Simulation summary

Nb₂NiTaW₄ (C2/m), (001) in-plane biaxial strain of -1% by WC → electronic density of states near the Fermi level (within about 0.2 eV) 0.805 states/eV per atom
Ba₂NiO₆Pt (Fm3̄m) by PBEsol (remark: doubtful) → electronic density of states near the Fermi level (within about 0.2 eV) 0.773 states/eV per atom, max. atomic spin moment m_s 1.657 μB